Simulation summary

r2SCAN+D3(BJ) run on NbSn2Se4Te2 (P3m1) finished: mean density of states in a window of roughly ±0.2 eV centred on E_F = 0.391 states/eV per atom
rev-vdW-DF2 run on TaPtS2Se2 (P2/m, monoclinic), under an applied pressure of 8 GPa finished: mean density of states in a window of roughly ±0.2 eV centred on E_F = 0.514 states/eV per atom
DFT-LDA run on Sc2ZrPd (P4/mmm, tetragonal), (001) in-plane biaxial strain of +1% (remark: doubtful: the average over energy may be far from the value at the Fermi level itself, and can even change the other way) finished: mean density of states in a window of roughly ±0.2 eV centred on E_F = 1.147 states/eV per atom
DFT (PBEsol) run on PtCo4 (I4/m, tetragonal) finished: mean density of states in a window of roughly ±0.2 eV centred on E_F = 1.099 states/eV per atom, degree of spin polarisation around E_F = -68.57 %, maximum site-projected spin moment = 1.664 Bohr magnetons, MCA energy (positive for easy-axis anisotropy) = 0.099 meV atom⁻¹, magnetocrystalline anisotropy energy density (positive for an easy axis) = 1.384 MJ/m³, orbital part of the moment on the most strongly magnetic element = 0.067 Bohr magnetons
DFT-LDA run on GaAl3AsSb3 (P3m1), +2% biaxial strain in the (10-10) plane (remark: doubtful: the k-mesh, or the interpolation on it, may be too coarse) finished: mean density of states in a window of roughly ±0.2 eV centred on E_F = 0.033 states/eV per atom
DFT-LDA run on B2 IrAl (remark: doubtful: the average over energy may be far from the value at the Fermi level itself, and can even change the other way) finished: mean density of states in a window of roughly ±0.2 eV centred on E_F = 0.337 states/eV per atom
HSE12 run on Sn3S2Se2Te2 (P3m1) finished: mean density of states in a window of roughly ±0.2 eV centred on E_F = 0.095 states/eV per atom
MS-PBEl run on LaPt4CuGa2 (C2/m) finished: mean density of states in a window of roughly ±0.2 eV centred on E_F = 0.419 states/eV per atom
r2SCAN-L run on CaCrO2 (P4/mmm, tetragonal), lattice parameters set to CaCuO2 values finished: mean density of states in a window of roughly ±0.2 eV centred on E_F = 0.544 states/eV per atom, mean Fermi speed = 2.524 10⁵ m/s, degree of spin polarisation around E_F = 76.57 %, maximum site-projected spin moment = 2.590 Bohr magnetons
HSE06 hybrid DFT run on Co2AgCu2In (P3m1, trigonal) finished: mean density of states in a window of roughly ±0.2 eV centred on E_F = 0.263 states/eV per atom, degree of spin polarisation around E_F = -15.78 %, maximum site-projected spin moment = 1.907 Bohr magnetons
TPSS run on rocksalt tantalum(IV) carbide finished: mean density of states in a window of roughly ±0.2 eV centred on E_F = 0.313 states/eV per atom, mean Fermi speed = 9.530 10⁵ m/s
PBEsol+SOC run on Ni7Cd (Fm-3m, cubic), lattice parameters set to Ni7Zn values finished: mean density of states in a window of roughly ±0.2 eV centred on E_F = 1.250 states/eV per atom, maximum site-projected spin moment = 0.463 Bohr magnetons, largest orbital moment magnitude on any atom = 0.038 Bohr magnetons
MN15-L run on CdRuNi2C (P4/mmm, tetragonal), under uniaxial strain of +4.5% in the [100] direction finished: mean density of states in a window of roughly ±0.2 eV centred on E_F = 0.373 states/eV per atom
r2SCAN meta-GGA run on WRuCu (I4mm, tetragonal), (110) in-plane biaxial strain of -2% finished: mean density of states in a window of roughly ±0.2 eV centred on E_F = 0.918 states/eV per atom, mean Fermi speed = 2.280 10⁵ m/s, energy difference ΔE with respect to the unstrained lattice = 20.77 meV atom⁻¹, mean in-plane stress σ_∥ (positive = tensile) = -12.35 GPa
DFT (PBEsol) run on θ-TaN (P-6m2), +4.5% shear strain between [1-100] and [11-20] finished: mean density of states in a window of roughly ±0.2 eV centred on E_F = 0.032 states/eV per atom, energy difference ΔE with respect to the unstrained lattice = 15.72 meV atom⁻¹, shearing stress = 10.67 GPa
HSE06 hybrid DFT run on Fe3SiO (Cmcm, orthorhombic) finished: mean density of states in a window of roughly ±0.2 eV centred on E_F = 0.258 states/eV per atom, degree of spin polarisation around E_F = -35.15 %, maximum site-projected spin moment = 3.295 Bohr magnetons
HSE06 hybrid DFT run on Pt3SSe3Te2 (Cm, monoclinic) finished: mean density of states in a window of roughly ±0.2 eV centred on E_F = 0.116 states/eV per atom
r2SCAN meta-GGA run on ErZrBi (P4/nmm, tetragonal) (remark: doubtful) finished: mean density of states in a window of roughly ±0.2 eV centred on E_F = 2.154 states/eV per atom
r2SCAN meta-GGA run on Cu2NiSn (P4/mmm) finished: mean density of states in a window of roughly ±0.2 eV centred on E_F = 0.421 states/eV per atom, mean Fermi speed = 7.414 10⁵ m/s
r2SCAN meta-GGA run on WSb2 (I4/mcm) finished: mean density of states in a window of roughly ±0.2 eV centred on E_F = 0.622 states/eV per atom
r2SCAN meta-GGA run on Sr3PtAl2InPb2 (Amm2) finished: mean density of states in a window of roughly ±0.2 eV centred on E_F = 0.380 states/eV per atom
optPBE-vdW run on Sc2Ti3N4 (P-3m1, trigonal), (0001) in-plane biaxial strain of +2% finished: mean density of states in a window of roughly ±0.2 eV centred on E_F = 0.491 states/eV per atom, energy difference ΔE with respect to the unstrained lattice = 11.96 meV atom⁻¹, mean in-plane stress σ_∥ (positive = tensile) = 8.474 GPa
rev-vdW-DF2 run on Ti2SnS3Se3 (P3m1, trigonal), under uniaxial strain of -1% in the [1-100] direction finished: mean density of states in a window of roughly ±0.2 eV centred on E_F = 0.203 states/eV per atom, energy difference ΔE with respect to the unstrained lattice = 0.835 meV atom⁻¹, stress along the uniaxial loading direction (positive for tension) = -1.101 GPa
r2SCAN meta-GGA run on MoReIrGe (F-43m, cubic), lattice parameters set to MoMnIrGe values finished: mean density of states in a window of roughly ±0.2 eV centred on E_F = 0.929 states/eV per atom, mean Fermi speed = 3.021 10⁵ m/s, G_VRH = 23.40 GPa, Hill Young's modulus E_H = 68.62 GPa, elastic constant C11 = 353.2 GPa, elastic constant C12 = 334.5 GPa